Computed values

KCdSb (space group P4/nmm, tetragonal), -0.75% [110] uniaxial strain by r2SCAN => average volume per atom 32.1 Å3/atom